rev-vdW-DF2 gives the band of the Hf-O stretch of O bonded to Al and Hf (mixed with the Al-O stretch of O bonded to Al and Hf; one mode per cell) at the reacting site after the step Al-O-H* + HfCl4 → Al-O-HfCl3* + HCl (earlier: AlMe3 monomer binds at O-H and loses Me as CH4, then H2O replaces the grafted group's Me with OH, releasing CH4 (twice)) on α-cristobalite SiO2(101) surface with 4.9 single silanol groups per nm² (slab model with a cell area of 1.6 nm²) (remark: such values missed their lab check in r2SCAN+rVV10; the product may have lower forms) a harmonic vibrational wavenumber ν̃ of 921 1/cm.